| compound | case | functional | remark | defect level (+1/0) measured from the valence band edge of monoclinic HfO$_2$ [eV] |
|---|---|---|---|---|
| O vacancy with added H and F near the interface of monoclinic HfO2(001) on amorphous SiO2 | located in the monoclinic-phase HfO$_2$, 0.2 Å off interface #1 | HSE06 | one site in one model; a metastable level; this method missed its lab check | 1.62 |